Computed values

Within DFT-LDA, rock-salt MgSe [Fm-3m] is found to have a mean electron effective mass of 0.28 electron masses. Within PW91, a (110)-oriented chalcopyrite AlAgS2 surface [I-42d] (4.0 Å thick) is found to have an electron affinity of 3.7 eV. Sn2PtSSe5 [Cm] was studied in r²SCAN+D3(BJ), where its mean spacing of the layers equals 6.066 Å. Within PET-OMAD-S (machine-learned potential), a (11-20)-oriented CuAl surface [R-3m] (6.9 Å thick) is found to have a surface energy of 1.4 J/m².